Calculations on the band of the Si-O stretch of OH bonded to Si (mixed with the bend of OH bonded to Si; motion of the slab's own bonds; the higher in wavenumber of 2 such; one mode per cell) at the reacting site before the step O-H* + Ir(MeCp)(chd) → O-Ir(chd)* + MeCpH (chd = 1,3-cyclohexadiene) on Q³ α-cristobalite SiO2(101) surface (4.9 SiOH nm⁻²) (cell area 1.6 nm²) with rev-vdW-DF2 (remark: not checked against measurements) yield an infrared band strength per cell for out-of-plane polarisation of 7.3 km/mol.